First-principles data

1. SiO2(101) (α-cristobalite, 4.9 single silanols/nm²), gain peak (mostly the antisymmetric N-C stretch of CH3 bonded to N; the higher in wavenumber of 2 such) in the infrared difference spectrum (after less before, reacting groups only, field normal to the surface, 20 cm-1 line width) of the step O-H* + HfCp(NMe2)3 → O-Hf(NMe2)3* + CpH, 1.6 nm² supercell: r2SCAN+rVV10 (remark: not checked against measurements; the product may have lower forms) infrared intensity gained (per cell, as that of one line of the same height) 27 km/mol